Simulation summary

BaCo3O6 (space group C2/m); r2SCAN+U; magnetization M: 0.00 μB/atom
Mg4MnTe4S (space group I-4); r2SCAN+rVV10; magnetization M: 0.00 μB/atom
Ba2EuI6 (space group P-62m); r2SCAN+rVV10; magnetization M: 0.78 μB/atom
nickel sulphate (space group P2_1/m); r2SCAN+U+rVV10; magnetization M: 0.00 μB/atom
Cu3CoS4 (space group I-42m); r2SCAN; magnetization M: 0.20 μB/atom
SrCuPuO5 (space group C2/c); r2SCAN+U; magnetization M: 0.00 μB/atom
V2RhPt5 (space group Pbam); r2SCAN; magnetization M: 0.24 μB/atom
Na2MgMn2O6 (space group C2/m); r2SCAN+U; magnetization M: 0.55 μB/atom
Sr3Ir2O7 (space group P2/c); r2SCAN; magnetization M: 0.00 μB/atom
RbEuO2 (space group R-3m); r2SCAN; magnetization M: 1.50 μB/atom
Li3Al2VO6 (space group C2/m); r2SCAN+U; magnetization M: 0.00 μB/atom
Ni5Cu2Ga (space group I4/mmm); r2SCAN; magnetization M: 0.22 μB/atom